DFT results

Task: estimate the r2SCAN result for LiTl2GaF6 (space group Fm-3m, #225).
Answer: formation enthalpy -2.6 eV/atom

Task: estimate the r2SCAN result for Ba2Pd6BP (space group R-3m).
Answer: formation enthalpy -0.6 eV/atom

Q: What does r2SCAN give for La6RhIr2 (space group C2/c, #15)?
A: The formation enthalpy is -0.6 eV/atom.

Q: What does r2SCAN give for AgCuPtF6 (space group P42nm, #102)?
A: The formation enthalpy is -1.4 eV/atom.

Task: estimate the r2SCAN result for CsTl2YF6 (space group R-3, #148).
Answer: formation enthalpy -3.1 eV/atom

Task: estimate the r2SCAN result for BaSrIrO4 (space group I4mm).
Answer: formation enthalpy -2.1 eV/atom

Q: What does r2SCAN give for K2MgAu4S4 (space group Ibam, #72)?
A: The formation enthalpy is -0.8 eV/atom.

Task: estimate the r2SCAN+rVV10 result for RbBaMnS4 (space group P21/m, #11).
Answer: formation enthalpy -1.3 eV/atom

Q: What does r2SCAN give for Li3Cu4Ga2 (space group P-3m1, #164)?
A: The formation enthalpy is -0.2 eV/atom.

Q: What does r2SCAN+rVV10 give for TlAlS2 (space group C2/c)?
A: The formation enthalpy is -1.0 eV/atom.

Task: estimate the r2SCAN result for Ca4IrGa3 (space group Pmm2, #25).
Answer: formation enthalpy -0.5 eV/atom

Q: What does r2SCAN give for Ca2BiH (space group P4/nmm, #129)?
A: The formation enthalpy is -0.9 eV/atom.

Q: What does r2SCAN give for Y2Mg3Ag2 (space group C2/m, #12)?
A: The formation enthalpy is -0.2 eV/atom.

Task: estimate the r2SCAN+rVV10 result for PtP2Br8 (space group C2/m, #12).
Answer: formation enthalpy -0.4 eV/atom

Task: estimate the r2SCAN result for Y6Cu2Al (space group Immm, #71).
Answer: formation enthalpy -0.2 eV/atom

Task: estimate the r2SCAN result for Ti3Zn2In (space group P4/mmm).
Answer: formation enthalpy -0.3 eV/atom